DFT results

sulvanite-type TaCu3S4 (P-43m), Tb incorporated on the Cu sublattice by hybrid DFT (HSE06) (remark: 4f levels left out) -> E(+/2+) - E_VBM 1.09 eV, E_CBM - E(+/2+) 1.83 eV, E(0/+) - E_VBM 2.08 eV, E_CBM - E(0/+) 0.84 eV, E(-/0) - E_VBM 2.65 eV, E_CBM - E(-/0) 0.27 eV
chalcopyrite MgSiAs2 (I-42d), Mg and Si on each other's sites, charge: 0 by DFT (r2SCAN) -> formation energy of a pair of neighbouring anti-site defects 1.73 eV
monoclinic AgCaSbTe3 (P2_1/m), missing Ag atom, in the growth that favours it most by r²SCAN+rVV10 with HSE06 band edges -> formation energy in the 0 charge state with the Fermi level at the valence band maximum 0.78 eV, formation energy in the -1 charge state with the Fermi level at the valence band maximum 0.79 eV
monoclinic ScBiSr2O6 (P2_1/c), Sn incorporated on the Bi sublattice by r²SCAN with HSE06 band edges -> ZPL energy for electron capture by the 0 charge state 2.71 eV, relaxation energy E_rel (electron capture, initial charge 0) 0.95 eV, ⟨ħω⟩ (e⁻ capture, initial q = 0) 52 meV, Huang–Rhys factor S (lower bound, electron capture, q = 0) 18.3, classical electron capture barrier ΔEb (initial charge 0) 0.81 eV, emission peak energy for radiative electron capture in charge state 0 1.75 eV
β-Ga2O3, Ga diffusion via vacancies, 3- charge state by RPA+ on HSE06's orbitals (remark: In 90 sites r2SCAN's value is 1.57 eV, so it may not be converged with the cell's size; r2SCAN's value in the smaller cell, where this and the later corrections are taken, differs from the larger cell's by 0.43 eV; not checked against measurements) -> migration barrier for the shortest hop (3.04 Å) 1.16 eV
MgBeSe2 (I-42d), (110) surface, ending in Se over MgBe by DFT (r2SCAN) -> surface relaxation Δz of the outer Se atoms (relative to the slab center, outward positive) 0.08 Å
monoclinic Al2Y4O9 (P2_1/c), neutral missing O atom, site 4e at 0.32 0.72 0.38, O-rich by DFT (r2SCAN) -> E_f (unrelaxed) 6.76 eV, net magnetic moment change Δμ 0.0 μ_B
GeAsSe (Pnna), Ge vacancy, site 4c at 0.25 0 0.23, in the growth that favours it most by r²SCAN+rVV10 with HSE06 band edges (remark: further charges may be stable) -> midgap formation energy 1.87 eV
trigonal V2Tl4O7 (P-3m1), (0001) surface plane, top layer Tl, then 3 O, from the bulk band edges by DFT (r2SCAN) -> electron affinity 2.60 eV
monoclinic LaAs2 (P2_1/c), C incorporated on the As sublattice, site 4e at 0.28 0.62 0.45, in the growth that favours it most by r²SCAN+rVV10 with HSE06 band edges -> midgap formation energy 3.65 eV
triclinic TaZnO3F (P-1), F on the O site, site 2i at 0.21 0.38 0.9 by DD-RSH-CAM (remark: further charges may be stable) -> E(0/+) - E_VBM 6.29 eV, E_CBM - E(0/+) 1.63 eV, E(-/0) - E_VBM 6.56 eV, E_CBM - E(-/0) 1.36 eV
kesterite ZnCu2GeS4 by r²SCAN with HSE06 band edges -> p-type Fermi-level pinning energy relative to the valence band maximum 0.22 eV, depth of the n-type pinning level below EC 0.90 eV
tetragonal AlInP2 (I-42d), Si incorporated on the Al sublattice, in the growth that favours it most by r²SCAN with HSE06 band edges (remark: further charges may be stable) -> midgap formation energy 0.06 eV
monoclinic NiNb2Se4S2 (C2/m) by r²SCAN+rVV10 -> volume per atom 21.1 Å³ per atom
monoclinic ScSr3Sb3 (P2_1/c), (100) surface plane, top layer SrSb, then Sr by r²SCAN+rVV10 -> surface energy per unit area 0.64 J m-2
2H-MoS2, pair made of O incorporated on the S sublattice and P incorporated on the S sublattice by hybrid DFT (HSE06) -> pair binding energy (energy cost of separating the pair) for O(S)^× + P(S)′ + h⁺ ⇌ (O(S)–P(S))^× 0.11 eV, pair binding energy (energy cost of separating the pair) for O(S)^× + P(S)′ ⇌ (O(S)–P(S))′ -0.02 eV
chalcopyrite CuBS2, S on the B site by r²SCAN with HSE06 band edges (remark: further charges may be stable) -> E(2-/-) - E_VBM 2.04 eV, E_CBM - E(2-/-) 0.73 eV, E(3-/2-) - E_VBM 2.52 eV, E_CBM - E(3-/2-) 0.24 eV
rhombohedral SnAc2I2 (R-3m) by r²SCAN+rVV10 -> nearest-neighbour Ac–Sn distance 3.33 Å, nearest-neighbour Ac–I distance 3.44 Å
orthorhombic Ru4Si3 (Pnma), one ruthenium and one silicon atom with their lattice sites swapped, charge: 0 by DFT (r2SCAN) -> formation energy of a pair of neighbouring anti-site defects 1.76 eV
orthorhombic Zr2ScN2 (Immm), (103) surface plane, top layer Zr2ScN2, then Zr2ScN2 by DFT (r2SCAN) -> surface energy per unit area 1.46 J m-2
baddeleyite-type NbON (P2_1/c), C incorporated on the O sublattice by r²SCAN with HSE06 band edges (remark: further charges may be stable) -> ZPL energy for electron capture by the +3 charge state 1.58 eV, relaxation energy E_rel (electron capture, initial charge +3) 0.98 eV, ⟨ħω⟩ (e⁻ capture, initial q = +3) 26 meV, Huang–Rhys factor S (lower bound, electron capture, q = +3) 38.0, classical electron capture barrier ΔEb (initial charge +3) 0.09 eV, emission peak energy for radiative electron capture in charge state +3 0.60 eV
monoclinic MoMgCa2O6 (P2_1/c), (010) surface plane, top layer O, then O by DFT (r2SCAN) -> calculated forbidden gap width at the crystal surface 2.20 eV
orthorhombic Ni2CuAgF8 (Cmmm) by DFT (r2SCAN) -> magnetic moment per atom 0.17 μ_B/atom
cubic TaBaF7 (Pa-3), O incorporated on the F sublattice, site 24d at 0.1 0.13 0.77 by r²SCAN with HSE06 band edges -> ZPL energy for electron capture by the 0 charge state 4.19 eV, relaxation energy E_rel (electron capture, initial charge 0) 2.22 eV, ⟨ħω⟩ (e⁻ capture, initial q = 0) 47 meV, Huang–Rhys factor S (lower bound, electron capture, q = 0) 47.0, classical electron capture barrier ΔEb (initial charge 0) 0.44 eV, emission peak energy for radiative electron capture in charge state 0 1.98 eV